Computed values

hydroxylated hexagonal La2O3(0001) (10.0 OH/nm²), reaction OH* + aniline → NHPh* + H2O, 1.20 nm² cell by r2SCAN+rVV10 (remark: the slab has a lower form; the surface has many forms, and lower ones may exist) => interatomic distance across the newly formed La–N bond in the relaxed product 2.80 Å